Simulation summary

formula & system & theory & remark & result \\
\hline
amorphous In-Zn oxide (In:Zn = 1:3) & O atom (bonded to 4 Zn; 3.55 Å from the defect) at an O vacancy (charge +2; the missing O was bonded to 1 In and 3 Zn; nearest metals Zn at 2.3 Å, Zn at 2.3 Å, Zn at 2.5 Å, In at 2.5 Å and Zn at 3.1 Å) & HSE06 on r²SCAN geometries & such values missed their lab check; a learned potential made the glass; includes a lasting rearrangement of the glass; the sign means little, as η is near 1 & NQCC C_Q for ¹⁷O -2.22 MHz \\
amorphous multicomponent oxide with In, Ga and Zn cations in a mole ratio of 1:1:2 & O atom (bonded to 1 Ga and 2 Zn at 1.81 to 1.94 Å), defect-free, melt-quenched sample 7 & r2SCAN & such values missed their lab check; a learned potential made the glass & NQCC C_Q for ¹⁷O 4.83 MHz; quadrupole asymmetry parameter η 0.43 \\